Calculated properties

1. Pd2Ni(110) slab (No. 71), 10.8-Å-thick slab: r²SCAN electronic density of states near the Fermi level (within about 0.2 eV) 0.793 states/eV per atom, spin polarization ratio near the Fermi energy -65.57 %, largest single-site spin moment (m_max) 1.195 Bohr magnetons
2. AlP3, slab model of the (10-11) surface, t ≈ 10 Å, outermost Al atoms replaced with Ge: PBEsol electronic density of states near the Fermi level (within about 0.2 eV) 0.275 states/eV per atom